Q: What does r2SCAN+rVV10 give for the reaction Ru(EtCp)2 → C14H17Ru* + H* (by C-H scission, on the surface's metal atoms; Ru(EtCp)2 = bis(ethylcyclopentadienyl)ruthenium) at a full inhibitor layer of isopropanol (bound by iPrOH → C3H7O* + ½ H2; 5.0 per nm²), less one molecule per cell, on bare TiN(100) (1.78 nm² cell)?
A: The net Bader charge of the reacting C atom at the TS is -0.33 e and the net Bader charge of the reacting H atom at the TS is -0.23 e.

Task: estimate the one-shot HSE06 on r2SCAN+rVV10 orbitals and geometries result for a freestanding (100)-oriented antipolar Pbca HfO$_{2}$ thin film with a thickness of 6 cation layers (indexed on a 10.0 × 5.2 × 5.0 Å cell, with 1 × (O added as a peroxide) on each face per 26 Å² cell) (remark: not checked against measurements).
Answer: surface energy σ (mean of both faces, relative to the crystal and free O2 at 0 K) 2.11 J m⁻², formation energy relative to monoclinic P21/c bulk and gas-phase O$_{2}$ at 0 K 633.3 meV per cation, ΔE$_{bulk}$ of the parent phase relative to the m-phase (P21/c) 56.9 meV per cation, adsorption energy per O atom as peroxide, relative to the bare film and O$_{2}$ (negative if favorable) 0.245 eV and ionization potential change ΔI compared with the bare slab (bulk valence band top to vacuum level, both faces averaged) -0.04 eV

Task: estimate the r2SCAN+rVV10 result for the band of the bend of OH bonded to Si (mixed with the motion of the slab's own bonds; Si-O stretch of OH bonded to Si; 2 modes per cell) at the reacting site before the step O-H* + Hf(NEtMe)4 → O-Hf(NEtMe)3* + HNEtMe on hydroxylated (101) face of α-cristobalite SiO$_{2}$ with 4.9 OH nm⁻² present as single silanols (1.6 nm² cell) (remark: not checked against measurements).
Answer: I$_{IR}$ per cell (E ⊥ surface) 2.3 km/mol

Task: estimate the LAK on r2SCAN geometries result for an O atom (bonded to 1 In, 1 Ga and 2 Zn; 3.64 Å from the defect) at an O vacancy holding one H (charge +1; as H on metal; the missing O was bonded to 1 In, 1 Ga and 2 Zn; nearest metals Ga at 2.0 Å, Zn at 2.2 Å, Zn at 2.4 Å, In at 3.0 Å and Ga at 3.1 Å) in amorphous InGaZnO$_{4}$ (remark: such values missed their lab check; a learned potential made the glass).
Answer: ¹⁷O quadrupole coupling C_Q (eQV_zz/h) 3.03 MHz

Task: estimate the PBEsol result for the step along [3-31] on the (110) surface of WSi2 (C11b structure, unreconstructed, one layer high, from the vicinal (4 3 -3) surface with terraces 7.9 Å wide) (remark: such dipoles came out smaller than the few measured ones).
Answer: step dipole moment per repeat unit (positive when it reduces the work function) 0.056 D

Task: estimate the optB88-vdW//rev-vdW-DF2 result for Ru(CH$_{2}$CHCCH$_{2}$)/Ru(10-15) (remark: the same calculation in rev-vdW-DF2 missed its lab check).
Answer: formation energy referenced to solid Ru and gas-phase CH$_{4}$ and H$_{2}$ 3.00 eV

Q: What does ωB97M-V//ωB97X-D3(BJ) give for the gas-phase dissociation Ti(NMe2)(OH)⁻ → Ti(NMe2)⁻ + OH (remark: not checked against measurements)?
A: The ΔE of dissociation at 0 K is 4.89 eV.

Q: What does PBEsol give for the band of the antisymmetric Si-H stretch of SiH3 bonded to Si (2 modes per cell) at the reacting site after the step SiH4(g) → SiH3* + H* (at two neighbouring top atoms (bare Si and bare Si)) on otherwise H-saturated Si(111) surface (1.2 nm² cell) (remark: the product may have lower forms)?
A: The average interatomic distance in the bonds that stretch is 1.499 Å.

Q: What does r2SCAN+rVV10 give for the reaction Mo(CO)6 → Mo(CO)5* + CO at a full inhibitor layer of HCOOH (bound by HCOOH + NH2* → CHO2* + NH3; 4.3 per nm²) on amorphous Si$_{3}$N$_{4}$ with surface densities of 4.3 NH$_{2}$ and 4.3 NH per nm² (1.16 nm² cell) (remark: an unconfirmed saddle; one patch of a glass that a learned potential made; the slab has a lower form)?
A: The net Bader charge of the reacting N atom at the TS is -1.97 e, the net Bader charge of the reacting Mo atom at the TS is 1.43 e and the net Bader charge of the reacting C atom at the TS is 1.13 e.

Q: What does PW6B95-D3(BJ)//ωB97X-D3(BJ) give for the gas-phase reaction WF6 + Si(O)(OSiH3)2 → W(OSiF(OSiH3)2)F5 (second reactant: a molecular model of a silanone, which is an Si=O; surface modeled: silica) (remark: not checked against measurements)?
A: The Δ$_{r}$H(298 K) is -349.9 kJ/mol.

Q: What does ωB97M-V//r2SCAN+rVV10 give for B$_{2}$H$_{6}$ on a clean germanium (100) surface, p(2×2) reconstruction with asymmetric (buckled) dimers (coverage 0.78 per nm², reacted: 1 of its B on 1 Ge, 1 of its H on 1 Ge, rearranged, and in the adsorbate 1 B-H bond opened) (remark: the same calculation in r2SCAN+rVV10 missed its lab check; other products may be lower)?
A: The reactive adsorption energy relative to the gas-phase molecule (negative = exothermic) is -0.74 eV.